Calculated properties

compound  space group  case  theory  density of states within about 0.4 eV of the Fermi level [states/eV per atom]
CoRu5NbTa  No. 123  -  HISS  0.797
WNbTa2Si8  No. 10  tantalum-site vanadium (site 2 of 2), sublattice concentration 1/8  HSE06  0.197
SnLa2Ge2  No. 127  neutral lanthanum antisite on the tin site (La(Sn)), 30-atom simulation cell  vdW-DF3-opt2  0.536
Al5Ni3PtRu  No. 99  aluminum-site zinc (Zn(Al)) (site 2 of 5), sublattice concentration 1/20  r2SCAN+rVV10  0.405